First-principles data

α-quartz SiO2, O_i-O_i, lowest formation energy configuration for each q | DD-r2SCAN (remark: not checked against measurements) | trace of the relaxation volume tensor for q = -1, E_F at the VBM 42.1 Å^3 | trace of the relaxation volume tensor for q = -1, E_F at the CBM 21.4 Å^3
N_O defect in a-In-Zn-O (In/Zn = 1/2), parent site O, CN = 4: Zn (1.96 Å), In (2.22, 2.23, 2.26 Å) | HSE06 (relaxed in HSE06) (remark: a learned potential made the glass; not checked against measurements, and a related check on crystals missed; one site in one model) | (+1/0) CTL below the CBM 0.86 eV | (0/-1) CTL below the CBM 0.90 eV | (+1/-1) CTL above the VBM 1.16 eV | (+1/0) CTL above the VBM 1.18 eV | (0/-1) CTL above the VBM 1.13 eV
In2O3 in the amorphous state, O atom (bonded to 4 In; 3.05 Å from the defect) at an O vacancy (charge +2; the missing O was bonded to 3 In; nearest metals In at 2.5 Å, In at 2.9 Å, In at 3.2 Å, In at 3.6 Å and In at 3.8 Å) | r²SCAN (remark: not checked against measurements; a learned potential made the glass; includes a lasting rearrangement of the glass; without the cell's charged background, about 0.2 eV higher per unit of positive charge; with the core hole its sign may differ) | ΔE_B(O 1s, initial state) with respect to the pristine-film O average 0.23 eV | initial-state ΔBE(O 1s) vs. the same atom without the defect 0.16 eV
Ru(0001)/w-AlN(0001)/Ru(0001) junction in short circuit, 10 cation planes thick, hcp Ru strained to fit the film, abrupt single-domain model | PBEsol on r2SCAN+rVV10 geometries (remark: not checked against measurements; sensitive to the k-mesh) | out-of-plane electric field in the film (negative when opposite to the polarization) 0.8 MV/cm
Ru(C2H5)(CO)2(ads) → Ru(C2H5)(CO)(ads) + CO(ads) on Ru(10-15) | harmonic transition-state theory on RPBE//rev-vdW-DF2 | log₁₀ of the forward rate constant k_f (s⁻¹) at 200 °C 13.0 | log₁₀ of the forward rate constant k_f (s⁻¹) at 300 °C 13.1 | log₁₀ of the forward rate constant k_f (s⁻¹) at 400 °C 13.1 | log₁₀(k_−1/s⁻¹), reverse step, per site with θ = 1 for each reacting adsorbate, T = 300 °C 11.9
diamond cubic Si (Fd-3m), interstitial F next to interstitial O, charge +1, C1 but nearly Cs symmetry, local vibrational mode: the 2nd highest of 3 | r²SCAN | harm. freq. 698 cm-1 | harmonic frequency calculated in the 64-atom host supercell with one k-point 717 cm-1 | harmonic frequency ω with the defect oxygen atom labeled as ¹⁸O instead of ¹⁶O 687 cm-1
cubic BAs (F4̄3m, No. 216), substitutional Zn impurity at the B site, 1×10²⁰ cm⁻³ of defects in the -1 charge state, neglecting phonon-carrier scattering | r2SCAN + T-matrix and Boltzmann transport (remark: this method missed its lab check on dopants that give free carriers) | average inverse relaxation time for phonon-defect scattering at 1.5 THz (force-constant change ΔK only) 0.14 ns⁻¹ | average inverse relaxation time for phonon-defect scattering at 2 THz (force-constant change ΔK only) 0.47 ns⁻¹ | average inverse relaxation time for phonon-defect scattering at 3 THz (force-constant change ΔK only) 3.6 ns⁻¹ | average inverse relaxation time for phonon-defect scattering at 4 THz (force-constant change ΔK only) 45 ns⁻¹ | average inverse relaxation time for phonon-defect scattering at 6 THz (force-constant change ΔK only) 54 ns⁻¹ | average inverse relaxation time for phonon-defect scattering at 8 THz (force-constant change ΔK only) 26 ns⁻¹
HfO2 (Pbcn, SG 60) with germanium at 18.8% of cation sites, stress-free, Hf26Ge6O64 SQS supercell, one configuration | PBEsol (remark: not checked against measurements; the monoclinic phase is strongly distorted) | energy difference from the monoclinic phase, E − E_monoclinic 40.0 meV per formula unit
the gas-phase dissociative electron attachment e⁻ + Ta(SH)4 → Ta(SH)3 + SH⁻ | B2GP-PLYP-D3(BJ)//ωB97X-D3(BJ) (remark: not checked against measurements; a ground state's spin is unsure) | thermodynamic threshold energy at 0 K 1.59 eV
*COOH → *CO2 + *H on the Al/Ir-terminated IrAl(110) facet | harmonic transition-state theory on rev-vdW-DF2 (remark: this method missed its lab check on barriers) | log₁₀ of the forward rate constant k_f (s⁻¹) at 200 °C 5.8 | log₁₀ of the forward rate constant k_f (s⁻¹) at 300 °C 7.1 | log₁₀ of the forward rate constant k_f (s⁻¹) at 400 °C 7.9 | log₁₀(k_−1/s⁻¹), reverse step, per site with θ = 1 for each reacting adsorbate, T = 300 °C 6.2
monoclinic HfO2 (P21/c), Re on Hf's site, net spin 2 μB at charge -1 and 3 μB at charge -2 | HSE06 (remark: one charge is never the lowest (negative U); the spin is unsure) | generalised configuration coordinate offset ΔQ between the -1 and -2 charge states 13.26 amu^½ Å | largest atomic displacement between the -1 and -2 charge states 0.90 angstrom
free pair of neutral lithium and yttrium atoms, lowest-energy electronic solution found, classical scattering integral over the repulsive part of the pair potential, energy as E_CM | scalar-relativistic CCSD(T) (remark: not checked against measurements; less sure, as one determinant describes the pair poorly) | diffusion cross-section Q⁽¹⁾ at E = 100 eV 2.10 Å² | diffusion cross-section Q⁽¹⁾ at E = 300 eV 1.04 Å² | diffusion cross-section Q⁽¹⁾ at E = 1000 eV 0.429 Å² | diffusion cross-section Q⁽¹⁾ at E = 3000 eV 0.156 Å²
yttrium-doped wurtzite AlN (16.7% of cation sites), (0001) thin film under -3% biaxial strain, one quasirandom Al40Y8N48 supercell | r2SCAN+rVV10 (remark: not checked against measurements) | clamped static relative permittivity perpendicular to the c axis 8.95 | κ_33 (static, fixed strain) 10.56
bare Cu(111), reaction [C2H5O]* + Hf(NMe2)4 → NMe2* + [C2H5O]Hf(NMe2)3 (Hf(NMe2)4 = tetrakis(dimethylamido)hafnium) at a full inhibitor layer of ethanol (bound by EtOH → C2H5O* + ½ H2; 4.7 per nm²), less one molecule per cell,, 1.48 nm² cell, gas at 10 Pa | transition-state theory on optB88-vdW//r2SCAN+rVV10 (remark: not checked against measurements; from a constrained structure, not a true saddle; the top may be a constrained point on the way into the layer; with estimated vibrations) | Arrhenius activation energy at 250 °C, relative to the adsorbed state 0.57 eV | log10 of the forward rate constant from the adsorbed state (s⁻¹) at 250 °C 7.6 | base-10 logarithm of the reactive sticking coefficient, 250 °C -6.2
low-density amorphous structure of InGaZnO4 at 5.53 grams per cubic centimetre, Ga atom (with a share of the trapped electrons; neighbours O at 1.87, 1.90 and 1.92 Å; nearest metal In at 2.64 Å; 1.58 Å from the defect) at an O vacancy (charge 0; the missing O was bonded to 1 In and 2 Ga; nearest metals Ga at 1.6 Å, In at 1.7 Å, Ga at 2.5 Å, Zn at 3.0 Å and Ga at 3.5 Å) | r2SCAN ΔSCF (remark: not checked against measurements; a learned potential made the glass) | E_B(Ga 2p) − ⟨E_B(Ga 2p, defect-free film)⟩ -0.49 eV
OH-terminated amorphous Al2O3 (7.2 OH nm⁻²), reaction [C5HF6O2]* + MoCl5 → Cl* + [C5HF6O2]MoCl4 at a full inhibitor layer of hexafluoroacetylacetone (enol) (bound by Hhfac + OH* → C5HO2F6* + H2O; 2.7 per nm²), less one molecule per cell,, 1.11 nm² supercell | rev-vdW-DF2//r2SCAN+rVV10 (remark: not checked against measurements; one patch of a glass that a learned potential made; the separated products may be too high; the slab has a lower form) | net reaction energy with reactants and products at infinite separation 0.28 eV
clean Si(001)-(2×1) surface with a nearby Sn atom in the nearest equivalent top site without a bond to the reaction site, reaction SiH2Cl2(g) → SiHCl2* + H* (dissociative adsorption) at the two atoms of one dimer (bare Si and bare Si), 2.36 nm² surface cell | transition-state theory on HSE06-D3(BJ)//r2SCAN+rVV10 (remark: r2SCAN+rVV10 missed its lab check on barriers) | log10(rate/s⁻¹) per free site from the gas at 1 Torr, 400 °C 3.5 | log10(rate/s⁻¹) per free site from the gas at 1 Torr, 600 °C 3.1 | log10(rate/s⁻¹) per free site from the gas at 1 Torr, 800 °C 2.8 | log10(rate/s⁻¹) per free site from the gas at 1 Torr, 1000 °C 2.7 | log10(k/s⁻¹) from the adsorbed state at 400 °C 9.8 | log10(k/s⁻¹) from the adsorbed state at 600 °C 10.2
lithium-intercalated graphite (LiC6), cell and coordinates from the r²SCAN meta-GGA | r2SCAN + Boltzmann transport with a constant mean free path (remark: this method missed its lab check; so anisotropic that a polycrystal's value can lie far from the mean) | apparent carrier concentration from the magnitude of the mean Hall coefficient at 295 K 2.42 ×10²² cm⁻³ | Hall-effect mobility at 295 K per nm of carrier mean free path 2.04 cm2/V·s
a-InGaZnO (In:Ga:Zn = 2:1:1), Ga atom (bonded to 4 O at 1.84 to 1.91 Å), quenched sample no. 4, free of defects | r2SCAN with semicore states (remark: such values missed their lab check; a learned potential made the glass) | gallium-71 quadrupolar coupling C_Q 13.5 MHz
WSi2 (I4/mmm, #139), vacancy-mediated migration of Ti, W sublattice, paired with V_W, rich limits at the elemental references or the onset of spontaneous vacancy formation, other compounds not considered | PBEsol on r2SCAN geometries (remark: the same calculation in r2SCAN missed its lab check; may not be converged with the cell's size; an upper bound; diffusion in real samples may be far faster) | activation energy of diffusion with equilibrium vacancies, W-rich 9.85 eV | activation energy of diffusion with equilibrium vacancies, Si-rich 8.52 eV
uncharged aqueous species [MoO2(C3H5O3)(OH)(H2O)], distorted octahedral, singlet, ligand bound by 1 alcohol O and 1 carboxyl O, protonated at carboxyl O; ligand, in any protonation state: L-lactate | B3LYP-D4/C-PCM with no outer waters | bond length from Mo to the ligand's alcohol O 1.933 Å | Mo–O(carboxyl) bond length 2.375 angstrom | Mo–O(oxo) bond distance 1.709 angstrom | Mo–OH distance 1.919 angstrom | d(Mo–OH2) 2.427 angstrom
ScNiGa2 (Cmcm), r2SCAN structure, axes a < c < b | r2SCAN + Boltzmann transport with a constant mean free path (remark: this method missed its lab check) | normal Hall coefficient at 295 K (low field along a, negative for n-type conduction) 1.47 ×10⁻¹⁰ m³/C | initial slope dρ_H/dB of the ordinary Hall resistivity for B ∥ b at 295 K (negative if electron-like) 6.23 ×10⁻¹⁰ m³/C | weak-field ordinary Hall constant at 295 K for a c-axis field (positive if hole-like) 2.63 ×10⁻¹⁰ m³/C | orientation-averaged normal Hall coefficient at 295 K (low field, negative for n-type conduction) 3.44 ×10⁻¹⁰ m³/C
oxygen vacancy (V_O) close to the interface between amorphous SiO2 and amorphous InGaZnO4, within a-InGaZnO4, 1.2 Å beyond interface 2, first shell of 3 In | HSE06 (remark: one site in one model; one charge is only metastable; the glass itself may hold the carrier; an unsure charge correction; this method missed its lab check; includes rebonding) | vertical trap level E_T − E_V(a-InGaZnO4) for charge -1 → 0 1.58 eV | lattice relaxation energy following the vertical -1 → 0 transition 1.94 eV | mass-weighted structural difference between the equilibrium geometries in charge states 0 and -1 30.0 amu^½ Å
polar Pca2₁ phase of ZrO2 with 12.5 cat.% Al and 12.5 cat.% Nb, zero external stress, one special quasi-random Zr24Al4Nb4O64 cell, domain-wall-free switching with interchange of the spacer and polar layers | HSE06 on r2SCAN+rVV10 geometries (remark: not checked against measurements) | barrier height for polarization switching 20.7 meV per formula unit
gas-phase reaction Ge(NMe2)4 → GeH(NMe2)3 + MeN=CH2 | transition-state theory on ωB97M(2)//PBE0-D3(BJ) (remark: not checked against measurements) | log10(k∞/s⁻¹) at 200 °C -20.8 | log10(k∞/s⁻¹) at 300 °C -14.7 | log10(k∞/s⁻¹) at 400 °C -10.4
Si36N22C28H54 model of a-SiCN:H at 39 at% H, reaction Si-CH3 + HCl → Si-Cl + CH4 of one molecule with one Si-CH3 bond, at one 1.87 Å bond picked for a low transition state and for a low product, with the attacked Si bonded to 2 N and 2 C, and the leaving C to 3 H and 1 Si at angles of 110°, 111° and 113° to the bond | r2SCAN+rVV10 (remark: the glass is a bond-switching model) | calculated zone-center band gap of the bare supercell before adding the molecule 4.08 eV | calculated Γ-point band gap of the supercell in the pre-reaction complex 4.11 eV | calculated zone-center band gap of the reacted supercell 4.09 eV
a-InGaZnO (In:Ga:Zn = 1:4:1) with one O atom replaced by F | HISS (remark: a learned potential made the glass; not checked against measurements; some of its traps are shallow in r2SCAN, and may ionise in a larger cell) | standard deviation of the (+1/-1) charge transition level over sites 0.24 eV
amorphous Ga-Zn oxide (Ga:Zn = 5:1), O atom (bonded to 3 Ga; 3.38 Å from the defect) at an O vacancy (charge +2; the missing O was bonded to 2 Ga and 1 Zn; nearest metals Ga at 2.0 Å, Zn at 2.4 Å, Ga at 2.9 Å, Ga at 3.0 Å and Ga at 3.1 Å) | LAK on r2SCAN geometries (remark: such values missed their lab check; a learned potential made the glass; includes a lasting rearrangement of the glass) | ¹⁷O quadrupolar coupling constant C_Q 5.09 MHz
gaseous HfCpCl2 | ωB97M-V//ωB97X-D3(BJ) | ground-state spin multiplicity 2
gas-phase reaction CoH(CO)4 → CoH(CO)3 + CO | PBE0-D3(BJ) (remark: this method missed its lab check) | bond strength as the dissociation enthalpy at T = 298 K 151.4 kJ/mol | ΔS of reaction at T = 298 K and p = 1 bar 164 J/(mol K)
Cu(H3SiO4)(H2O)5+ + H3SiO4- = Cu(H3SiO4)2(H2O)3 + 2 H2O (in aqueous solution), ligand, in any protonation state: silicate | ωB97M-V/SMD//B3LYP-D4 with 12 explicit outer waters (remark: this method missed its lab check; the method's mean absolute error on like measurements is 1.8 log units) | base-10 logarithm of the binding constant K at 25 °C 2.3 | standard reaction free energy ΔG° at 25 °C -13.3 kJ/mol
gas-phase dissociative ionization e⁻ + (CF3)2C=CH2 → CF3CCH2 + CF3⁺ + 2 e⁻, parent molecule: hexafluoroisobutene | r2SCAN-D4//ωB97X-D3(BJ) | thermodynamic threshold energy at 0 K 13.28 eV